Computed values

| Crystal | System | Functional | Remark | Result |
|---|---|---|---|---|
| the reaction RhF6* → RhF5* + F* on Rh(111) precovered with 7.9 CO per nm² | 1.01 nm² cell | harmonic transition-state theory on optB88-vdW//rev-vdW-DF2 | the same calculation in rev-vdW-DF2 missed its lab check on clean surfaces' barriers; may be too fast, as any rise to the separated fragments isn't counted | decadic logarithm of the forward rate coefficient in s⁻¹ at 200 °C 5.6; decadic logarithm of the forward rate coefficient in s⁻¹ at 300 °C 6.9; decadic logarithm of the forward rate coefficient in s⁻¹ at 400 °C 7.9 |
| reaction Ru(Me-amd)2(CO)2* → Ru(Me-amd)(CO)2* + Me-amd* on Ru(10-15) precovered with 1.8 Me-amd per nm² | 1.69 nm² cell, Me-amd: N,N'-dimethylacetamidinate | harmonic transition-state theory on r2SCAN+rVV10//rev-vdW-DF2 | the same calculation in rev-vdW-DF2 missed its lab check on clean surfaces' barriers; the barrier may be far too high, as the path may not begin at the reactant's lowest pose; may be too fast, as any rise to the separated fragments isn't counted | decadic logarithm of the forward rate coefficient in s⁻¹ at 200 °C 8.7; decadic logarithm of the forward rate coefficient in s⁻¹ at 300 °C 9.7; decadic logarithm of the forward rate coefficient in s⁻¹ at 400 °C 10.4; log10 of the unblocked reaction probability per gas-surface encounter at 300 °C (no blocking by the layer) 0.0 |